Simulation summary

* Al4As3P (P-43m), Ni substituting for Al, 1 in 16: r²SCAN net spin moment of the cell 3 μB, largest spin moment on one atom 1.331 μB
* zinc blende ZnS (F4̄3m, #216), neutral missing Zn atom, supercell of 32 atoms: PBEsol (remark: doubtful: the moment doesn't fit the electron count, so bands are partly filled on this k-mesh) net spin moment of the cell 0.876 μB, largest spin moment on one atom 0.084 μB
* KCu2VSe4 (Ama2), Co substituting for Cu (site 2 of 2), 12.5% Co: PBE net spin moment of the cell 1.999 μB, largest spin moment on one atom 1.629 μB
* 2H-MoSe₂, neutral antisite Mo on the Se sublattice, supercell of 24 atoms: r²SCAN net spin moment of the cell 2 μB, largest spin moment on one atom 1.940 μB
* willemite-II Si₃N₄ (I4̄3d, #220), C on the N site, doped with 12.5% carbon: PBE (remark: doubtful: the moment doesn't fit the electron count, so bands are partly filled on this k-mesh) net spin moment of the cell 0.667 μB, largest spin moment on one atom 0.262 μB
* Tl₃VS₄ (I4̄3m, #217), I on the S site, sublattice concentration 1/16: PBE+U net spin moment of the cell 0.999 μB, largest spin moment on one atom 1.443 μB
* SrTaNO₂ (C2/m, #12), neutral missing Ta atom (site 2 of 3), supercell of 40 atoms: PBEsol (remark: doubtful) net spin moment of the cell 5 μB
* ZrTiS4 (P-3m1), As substituting for S (next to 3 Zr), 1 in 16: r²SCAN+rVV10 (remark: doubtful) net spin moment of the cell 0.312 μB, largest spin moment on one atom 0.087 μB
* Ga₂AlAs₃ (P3m1, #156), neutral missing Al atom, supercell of 54 atoms: r²SCAN (remark: doubtful: the moment doesn't fit the electron count, so bands are partly filled on this k-mesh) net spin moment of the cell 1.251 μB, largest spin moment on one atom 0.146 μB
* FeOCl (P2/c, #13), S on the Cl site, sublattice concentration 1/12: HSE06 net spin moment of the cell 1 μB, largest spin moment on one atom 3.894 μB
* ScCdAlO4 (R3m), neutral Cd-on-Sc antisite, 28-atom cell: PBEsol net spin moment of the cell 1 μB, largest spin moment on one atom 0.120 μB
* InGaAl3As5 (R3m), Zn substituting for In, 1 in 4: PBE (remark: doubtful: the moment doesn't fit the electron count, so bands are partly filled on this k-mesh) net spin moment of the cell 0.555 μB, largest spin moment on one atom 0.053 μB
* ZnCo₂S₄ (I4₁/amd, #141), Mn on the Co site, sublattice concentration 1/8: PBEsol net spin moment of the cell 2 μB, largest spin moment on one atom 2.072 μB
* SnSi₅N₈ (Pm, #6), O on the N site (site 6 of 8), sublattice concentration 1/16: vdW-DF (remark: doubtful: the moment doesn't fit the electron count, so bands are partly filled on this k-mesh) net spin moment of the cell 0.833 μB, largest spin moment on one atom 0.170 μB
* Cu₂InAlO₄ (P3̄m1, #164), neutral antisite Cu on the In sublattice, supercell of 32 atoms: B3LYP (remark: doubtful) net spin moment of the cell 2 μB
* InAl₂N₃ (Cmc2₁, #36), Hg on the In site, sublattice concentration 1/6: PBEsol net spin moment of the cell 1 μB, largest spin moment on one atom 0.147 μB
* ReNCl₄ (I4, #79), W on the Re site, sublattice concentration 1/4: r²SCAN+rVV10 net spin moment of the cell 1 μB, largest spin moment on one atom 0.325 μB
* K5Cl3Br2 (R-3m), Sr substituting for K (site 3 of 3), 20% Sr: PBEsol (remark: doubtful: the moment doesn't fit the electron count, so bands are partly filled on this k-mesh) net spin moment of the cell 0.611 μB, largest spin moment on one atom 0.131 μB
* Mg₄STe₃ (P3m1, #156), neutral missing Mg atom (site 2 of 4), supercell of 32 atoms: AM05 (remark: doubtful: the moment doesn't fit the electron count, so bands are partly filled on this k-mesh) net spin moment of the cell 0.638 μB, largest spin moment on one atom 0.206 μB
* LaYNb₂O₈ (C2, #5), neutral missing Nb atom (site 2 of 2), supercell of 24 atoms: PBE net spin moment of the cell 1 μB, largest spin moment on one atom 0.345 μB
* GeSiN₂O (Cm, #8), B on the Si site, sublattice concentration 1/6: vdW-DF-C09 net spin moment of the cell 1 μB, largest spin moment on one atom 0.257 μB
* gamma-CuBr, Ni on the Cu site, sublattice concentration 1/16: LDA+U net spin moment of the cell 1 μB, largest spin moment on one atom 0.836 μB
* GaF3 (R-3c), neutral F interstitial, 32-atom cell: PBEsol net spin moment of the cell 1 μB, largest spin moment on one atom 0.529 μB
* Li₁₆Nb₂N₈O (R3̄, #148), C on the N site (site 1 of 2), sublattice concentration 1/8: PBE net spin moment of the cell 1 μB, largest spin moment on one atom 0.275 μB
* Al2PAs (R3m), neutral P vacancy, 28-atom cell: r²SCAN net spin moment of the cell 0.998 μB, largest spin moment on one atom 0.063 μB
* InGa₂Al₃N₆ (P3m1, #156), Pb on the Al site (site 1 of 3), sublattice concentration 1/9: PBE net spin moment of the cell 0.922 μB, largest spin moment on one atom 0.141 μB
* InGa₅P₆ (P1, #1), neutral missing Ga atom (site 4 of 5), supercell of 24 atoms: PBEsol (remark: doubtful) net spin moment of the cell 0.222 μB, largest spin moment on one atom 0.040 μB
* ScZnInO₄ (R3m, #160), Ti on the Sc site, sublattice concentration 1/4: LDA (remark: doubtful) net spin moment of the cell 0.249 μB, largest spin moment on one atom 0.092 μB
* CoAl₂O₄ (Fd3̄m, #227), Cu on the Co site, sublattice concentration 1/8: r²SCAN+rVV10 (remark: doubtful: the moment doesn't fit the electron count, so bands are partly filled on this k-mesh) net spin moment of the cell 2.292 μB, largest spin moment on one atom 2.470 μB
* NaCrSe2 (R-3m), Pt substituting for Cr, 14.3% Pt: PBEsol (remark: doubtful: the moment doesn't fit the electron count, so bands are partly filled on this k-mesh) net spin moment of the cell 18.35 μB, largest spin moment on one atom 2.986 μB
* Li₅VP₂O₉ (I4/mcm, #140), neutral antisite Li on the P sublattice, supercell of 34 atoms: PBE net spin moment of the cell 2 μB, largest spin moment on one atom 0.680 μB
* TiSi₂O₆ (C2, #5), Ag on the Ti site, sublattice concentration 1/4: PBE net spin moment of the cell 1 μB, largest spin moment on one atom 0.180 μB